Simulation summary

r²SCAN gives NaLa2H2S2 in R-3m a density of 4.13 g/cm³, a cohesive energy of 4.30 eV/atom and a states at Fermi level of 0.333 per eV per atom.
r²SCAN gives CaNi4Ge2 in P42/mnm, #136 a density of 7.14 g/cm³, an energy above competing phases of 15 meV/atom, a cohesive energy of 4.46 eV/atom and a states at Fermi level of 0.61 per eV per atom.
When NdOF (phase not stated) is measured, the density is 6.69 g/cm³. r²SCAN gives rhombohedral neodymium oxide fluoride a density of 6.65 g/cm³ and an energy above competing phases of -55 meV/atom.
r2SCAN+rVV10 gives IrSn2 in Fm-3m, #225 a density of 11.18 g/cm³, a cohesive energy of 5.16 eV/atom and a states at Fermi level of 0.393 per eV per atom.
GGA-PBE predicts that NbRh in Pmma, #51 has a density of 10.19 g/cm³, an energy above competing phases of 21 meV/atom, a cohesive energy of 6.76 eV/atom and a states at Fermi level of 1.01 per eV per atom.
r²SCAN predicts that lithium tungsten oxide in Fd-3m, #227 has a density of 5.78 g/cm³, an energy above competing phases of 19 meV/atom and a cohesive energy of 5.62 eV/atom.
r2SCAN+U predicts that LiMoO2 in C2/m, #12 has a density of 5.49 g/cm³ and an energy above competing phases of -36 meV/atom.
r²SCAN predicts that Ca2ScTaO6 in P21/c has a density of 5.48 g/cm³, an energy above competing phases of -31 meV/atom and a cohesive energy of 6.82 eV/atom.
r2SCAN+rVV10 predicts that La3Th2C3 in R-3m, #166 has a density of 7.61 g/cm³, a cohesive energy of 6.33 eV/atom and a states at Fermi level of 0.55 per eV per atom.
rev-vdW-DF2 gives PdSnF8 in C2 a density of 4.80 g/cm³ and an energy above competing phases of 31 meV/atom.
r²SCAN predicts that Cu7Sn2S8 in F-43m, #216 has a density of 4.86 g/cm³, an energy above competing phases of 56 meV/atom, a cohesive energy of 3.73 eV/atom and a states at Fermi level of 0.34 per eV per atom.
r2SCAN+rVV10 predicts that CsRbPtGe in P3m1, #156 has a density of 5.49 g/cm³, an energy above competing phases of 27 meV/atom, a cohesive energy of 3.25 eV/atom and a states at Fermi level of 0.33 per eV per atom.
r²SCAN predicts that Pd9B in P-31m, #162 has a density of 11.24 g/cm³, an energy above competing phases of 12 meV/atom, a cohesive energy of 4.44 eV/atom and a states at Fermi level of 1.19 per eV per atom.
r2SCAN+rVV10 gives Hg2CdZnS4 in I-4, #82 a density of 6.19 g/cm³, an energy above competing phases of 28 meV/atom and a cohesive energy of 2.63 eV/atom.
GGA-PBE predicts that CsNi4Ga2Se2 in P4/mmm, #123 (NSP calculation) has a density of 6.63 g/cm³, a cohesive energy of 3.81 eV/atom and a states at Fermi level of 0.63 per eV per atom.
In experiments on PdBi (sobolevskite, P63/mmc), the density is 11.88 g/cm³ (X-ray density). r²SCAN predicts that PdBi in Cmcm, #63 has a density of 12.19 g/cm³, an energy above competing phases of 47 meV/atom, a cohesive energy of 3.44 eV/atom and a states at Fermi level of 0.43 per eV per atom.